Computed values

rock-salt ZrN Σ3 (11-1)/(-1-15)[1-10] asymmetric tilt grain boundary
functional: r2SCAN
remark: not checked against measurements; a lower structure may exist
work of separation from the relaxed surface energies of the pristine crystal: 2.78 J m-2

HfO2 (P42/nmc), As on O's site, with the pure elements as reservoirs
functional: r²SCAN with HSE06 band edges
remark: not checked against measurements
midgap formation energy: 8.41 eV
equilibrium charge state for a mid-gap Fermi level: 5 e

gas-phase dissociation WF5(NHMe)⁻ → WF5⁻ + NHMe
functional: ωB97M-V//ωB97X-D3(BJ)
remark: not checked against measurements
ΔE_diss(0 K): 3.47 eV

ZrO2:(La,Nb) in the polar Pca2₁ phase, on 12.5% and 12.5% of cation sites respectively, unstressed, disorder represented by a single Zr24La4Nb4O64 quasirandom cell
functional: r²SCAN+rVV10
remark: the polar phase is strongly distorted
mean Bader charge on La atoms: 2.16 e
mean Bader charge on Zr atoms: 2.69 e
mean Bader charge on Nb atoms: 2.85 e
mean Bader charge on O atoms: -1.32 e

lithium tantalate (LiTaO3) (R3c), LiNbO3-type phase, stretched in the [0001] direction under uniaxial stress conditions
functional: RPBE
σ_true at 1% tensile strain: 2.00 GPa
σ_true at 2.5% tensile strain: 4.99 GPa
σ_true at 5% tensile strain: 9.65 GPa
σ_true at 7.5% tensile strain: 13.8 GPa
σ_true at 10% tensile strain: 17.3 GPa
σ_true at 12.5% tensile strain: 20.1 GPa

low-density amorphous structure of InGaZnO4 at 5.24 grams per cubic centimetre, Zn atom (bonded to 4 O; 3.49 Å from the defect) at an O vacancy holding one H (charge +1; as H on metal; the missing O was bonded to 1 In, 1 Ga and 1 Zn; nearest metals In at 2.1 Å, Zn at 2.4 Å, Ga at 3.3 Å, In at 3.5 Å and Zn at 3.7 Å)
functional: r2SCAN
remark: such values missed their lab check; a learned potential made the glass; includes a lasting rearrangement of the glass
⁶⁷Zn C_Q: 23.8 MHz
asymmetry ηQ of the quadrupole coupling tensor: 0.87

zirconium diboride (ZrB2) (P6/mmm), AlB2-type crystal, [11-2-3] shear loading on (11-22), cell otherwise free to relax
functional: r2SCAN
remark: past the first instability in r2SCAN
strain normal to the shear plane at 21% shear strain: 0.2 %
strain normal to the shear plane at 24.5% shear strain: 0.5 %
strain normal to the shear plane at 28% shear strain: 0.9 %
strain normal to the shear plane at 31.5% shear strain: 1.6 %
strain normal to the shear plane at 35% shear strain: 2.5 %
strain normal to the shear plane at 38.5% shear strain: 3.5 %

bare Al(110) slab, recoil ejection of Al from the surface, kick along the outward normal to the Al atom, which has 7 Al-Al bonds to the surface and is outermost, 0.90 nm² cell at 0 K
functional: r2SCAN
remark: this method missed its lab check on differences between elements' cohesive energies
rigid dissociation energy for loss of neutral Al (no atoms relaxed): 3.84 eV

gas-phase dissociative electron attachment e⁻ + HfMeF → HfF + CH3⁻
functional: PBE0-D3(BJ)//ωB97X-D3(BJ)
remark: not checked against measurements; the spin-orbit correction may lower a closed shell slightly too much
thermodynamic threshold energy at 0 K: 2.96 eV

product complex of the gas-phase abstraction Pt(CH3)2(cod) + OH → Pt(cyclo[CH2CH2CHCHCH2CHCHCH])(CH3)2 + H2O, doublet; cod: 1,5-cyclooctadiene
functional: ωB97X-D3(BJ)
C–H distance (bond broken in the reaction): 2.80 Å
MBO of the C–H bond that breaks in the reaction: 0.00
O-H bond distance (bond that forms during the reaction): 0.97 Å
Mayer bond order (MBO) of the O–H bond created during the reaction: 0.92

gas-phase reaction cyclo[CH2CH2CH2CH2CHCH] → chd + H2, chd: 1,3-cyclohexadiene
functional: transition-state theory on CCSD(T)//PBE0-D3(BJ) with Lindemann falloff
remark: the same calculation in ωB97M-V missed its lab check on main-group rates
log10 of the rate constant in s⁻¹ at 300 °C in 100 Pa of N2: -10.8

clean (0001) surface of ruthenium, S atom (in C2H5S; bonded to C, and to 3 Ru of the surface) of the adsorbed product of the step EtSH → SEt* + H* (EtSH dissociates at a bond to H), adsorbed at a surface density of 0.99 × 10¹⁴ per cm²
functional: RPBE ΔSCF on r²SCAN+rVV10 geometries
remark: not checked against measurements; the product may have lower forms
core-level S 2p3/2 binding-energy shift (relative to S bonded to H and C in gaseous EtSH, after adding the adsorbate-free surface's work function): -1.45 eV